Formula	Space group	System	Method	Remark	Result
Mg2AgAlS4 (magnesium silver aluminum sulfide)	I-42m, tetragonal	(100)-oriented surface, film thickness 14.2 Å	HSE06	-	ionization potential 6.9 eV
BaAg4As2 (barium silver arsenide)	P42/mnm, tetragonal	-	PBEsol	-	electronic density of states near the Fermi level (within about 0.4 eV) 0.236 states/eV per atom; shear modulus (VRH average) 32.05 GPa; E_VRH 84.73 GPa; elastic stiffness constant C11 108.7 GPa; elastic stiffness constant C12 63.55 GPa; elastic stiffness constant C13 60.67 GPa
Li3AlGa2O6 (lithium aluminum gallium oxide)	Cm, monoclinic	-	MACE-MPA-0 (machine-learned potential)	-	volume 11 Å3/atom
KInS	Cmcm	(001) surface, 12.0 Å film	LDA	doubtful: it includes the strain energy of another functional's geometry	surface formation energy 0.3 J/m2